Computed values

Task: estimate the r²SCAN result for Zr on Be's site in wurtzite BeO (space group P63mc) (remark: the spin is unsure).
Answer: Zr site-projected magnetic moment inside the PAW augmentation sphere, defect charge +1 0.70 μ_B, Zr site-projected magnetic moment inside the PAW augmentation sphere, defect charge 0 1.28 μ_B and Zr site-projected magnetic moment inside the PAW augmentation sphere, defect charge -1 0.62 μ_B